DFT results

At the TASK on r2SCAN geometries level, ZnTe (F-43m) at a substitutional Na doping level of 2.8×10²⁰ cm⁻³ (Zn-site dopant fraction x = 1.56%) (periodically repeated neutral impurity, at the pure host's r2SCAN+rVV10 lattice constants, SOC not included) (remark: not checked against measurements) shows an energy separation of the L valley from the lowest conduction band minimum in the undoped crystal of 0.262 eV and a change from undoped to doped in the band-edge-referenced energy of the L conduction valley of 0.001 eV. At the GGA-PBEsol level, an isolated W adatom on Cu(111) with 25% Au in the top layer (remark: not checked against measurements; the added element's arrangement is assumed) shows an activation energy for adatom hopping along the easiest direction of 0.217 eV and an exchange-mechanism migration barrier of the adatom at the surface of 0.697 eV. According to r2SCAN+rVV10, a short-circuited Pt(111)/wurtzite Al<sub>0.67</sub>Sc<sub>0.33</sub>N(0001)/Pt(111) capacitor (8 cation planes thick, ordered alloy with zigzag chains of the rarer cation, fcc Pt strained to fit the film, abrupt single-domain model, with Hf in place of all the outermost cations at its top interface, at the bottom electrode) (remark: this method missed its lab check; includes any change in the interface's bonding) has a change in electron barrier height on polarisation reversal (pointing away from the electrode minus towards it) of -0.35 eV and a λ<sub>eff</sub> of -0.015 Å. According to LDA, perovskite PbTiO3 ((110) film at -2% biaxial strain, space group Pm, pseudocubic axes a ≤ b, single domain at 0 K and fixed strain) (remark: the same calculation in r2SCAN+rVV10 missed its lab check; the cell is polar, so this may be a frozen ferroelectric's response; one mode may be slightly unstable; r2SCAN+rVV10 missed a lab check of how strain shifts anatase's soft mode) has a polarisation response to a 1 MV/cm field normal to the film, in the more polarisable sense of 4.13 μC/cm2 and an electrostatic energy density stored at 1 MV/cm in the dielectrically softer direction along the film normal of 2.14 J/cm³. According to HSE06, Fe on In's site in zinc-blende InP (F-43m) (charge -1, spin 2, about D2d symmetry, nucleus: In with 4 P at 2.54 to 2.57 Å, 4.12 Å from the atom with the most spin, mean of 4 alike) (remark: the isotropic part lacks core polarization) has a smallest-magnitude principal component of the indium-115 hyperfine interaction of 23.0 MHz, an indium-115 hyperfine tensor eigenvalue with the second-largest absolute value of 23.2 MHz and a ¹¹⁵In HFC tensor principal value of greatest magnitude of 26.9 MHz. At the PW6B95-D3(BJ)//ωB97X-D3(BJ) level, the reactant complex of the gas-phase ligand exchange Ta(CH3O)5 + Zn(C2H5)2 → Ta(C2H5)(CH3O)4 + Zn(C2H5)(CH3O) (singlet) (remark: not checked against measurements) shows a H − H(separated reactants) at 298 K of -49.5 kJ mol⁻¹. According to PBEsol ΔSCF on r2SCAN+rVV10 geometries, a C atom (bonded to 2 H, N and C; 3.3 Å above the adsorbate-free surface's top heavy atom; one of 2 alike) of intact adsorbed Ta(NtBu)(NEt2)3 on bare α-Al2O3(0001) (coverage 0.73 per nm²) (remark: not checked against measurements; partly dissociated, with a bond stretched by over 18%) has a core-level C 1s binding-energy shift (relative to C bonded to 2 H, N and C in gaseous Ta(NtBu)(NEt2)3, a mean over 6 such atoms) of -0.07 eV. At the harmonic transition-state theory on r2SCAN+rVV10//rev-vdW-DF2 level, the surface dissociation step CHCHCHC* + * → CCHCHC* + H* on Al/Ru-terminated RuAl(110) (remark: the same calculation in rev-vdW-DF2 missed its lab check on barriers; the slab's lower magnetic state isn't used) shows a log10 of the forward rate coefficient in s⁻¹ at 200 °C of 11.4, a log10 of the forward rate coefficient in s⁻¹ at 300 °C of 11.7, a log10 of the forward rate coefficient in s⁻¹ at 400 °C of 11.9 and a 300 °C reverse rate constant per site at unit coverages, log10(k/s⁻¹) of 6.7. At the HSE06 level, a Si vacancy (V<sub>Si</sub>) in zircon (ZrSiO<sub>4</sub>) (spin state with total moment 1 μB for defect charge -1 and 0 μB for defect charge -2, metastable form of the defect at charge -2) (remark: one charge is never the lowest (negative U)) shows a ΔQ in the one-dimensional configuration coordinate diagram (-1/-2) of 6.16 amu^½ Å and a largest shift in atomic position between the relaxed -1 and -2 charge states of 0.73 Å. At the HSE06 level, F on O's site next to a vacancy of Ge in α-quartz GeO2 (P3121) (charge 0, spin 1/2, about C1 symmetry, nucleus: O with 1 O at 1.45 Å and 1 Ge at 1.81 Å, part of the defect, 2.86 Å from the atom with the most spin) shows a net p-electron spin within the atom's projector augmented-wave sphere of 0.012 electrons. According to ωB97X-D3(BJ), the gas-phase silylation Hf(N(CH3)2)3Cp + SiH4 → Hf(N(CH3)2)2(SiH3)Cp + HN(CH3)2 has a Hf–Si internuclear separation for the new bond in the first-listed product of 2.72 Å, a Mayer's bond order for the new hafnium-silicon bond in the first-listed product of 0.91, a partial atomic charge (Hirshfeld) on Hf in product 1 of 0.52 e, a r(H–N) for the bond formed in the second product of 1.01 Å and a MBO of the newly formed H–N bond in product 2 of 0.98. According to r²SCAN, a Mg-on-B substitution (Mg<sub>B</sub>) in cubic boron nitride (total spin moment of 1 μB in the 0 charge state and 0 μB in the -1 charge state) (remark: depends on the cell's size; such energies were too low in their lab check) has a vertical photoluminescence energy for electron capture at charge 0 of 4.36 eV, a vertical electron photoionization energy of the defect in charge state -1 of 4.83 eV, a vertical emission energy for radiative hole capture at charge state -1 of 0.17 eV and a vertical valence-band-to-defect transition energy, initial charge 0 of 0.63 eV. According to LAK ΔSCF on r2SCAN geometries, an O atom (of a hydroxyl; neighbours Zn at 1.99 Å (which has 5 O), Zn at 2.05 Å (4 O); H at 0.969 Å; 0.97 Å from the defect) at interstitial H (charge -1; as a hydroxyl; nearest metals Zn at 2.3 Å, Zn at 2.4 Å, Zn at 2.5 Å, In at 2.5 Å and Zn at 2.8 Å) in amorphous indium gallium zinc oxide with an atomic ratio of In:Ga:Zn = 5:1:6 (remark: a learned potential made the glass; it may ionize in a larger cell; metals trap two of the electrons, and in HSE06 such forms are almost never as stable as charge +1; without the cell's charged background, about 0.2 eV higher per unit of positive charge) has an O 1s core-level binding energy shift relative to the O average in the defect-free film of 0.57 eV. According to RPBE//rev-vdW-DF2, the reaction cyclo[CH(SiCl2)CHCHCHCH]* → (Cp)* + SiCl2* on Mo/Si-terminated tetragonal MoSi2(110) (remark: not checked against measurements) has a ΔE of reaction with adsorbates at infinite separation of 0.41 eV. According to HSE06 on r2SCAN geometries, Zn<sub>2</sub>SnO<sub>4</sub> (P<sub>4122</sub>) with 25% of the Sn sites occupied by Zr (3.1×10²¹ cm⁻³) (periodic dopants in charge state q = 0, undoped lattice parameters from r2SCAN, w/o SOC) (remark: this method missed its lab check) has a theoretical change in E<sub>g</sub> with doping (host-like valence edge to host-like conduction edge) of 0.329 eV. At the HSE06 level, a Se-on-O substitution (Se<sub>O</sub>) in monoclinic zirconium oxide (O sublattice position coordinated by 3 Zr atoms, mean separation 2.09 Å, total spin magnetization 0 μB (charge state 0), 1 μB (charge state -1)) (remark: such values missed their lab check) shows an E<sub>rel</sub> (q = 0, from the q = -1 geometry) of 0.83 eV, an electron–phonon coupling strength (Huang–Rhys factor) in charge state 0, from the geometry of charge state -1 of 18, an effective vibrational quantum ħΩ at charge 0 along the generalized coordinate Q between charge states 0 and -1 of 39 meV and an effective vibrational quantum ħΩ at charge -1 along the generalized coordinate Q between charge states 0 and -1 of 34 meV.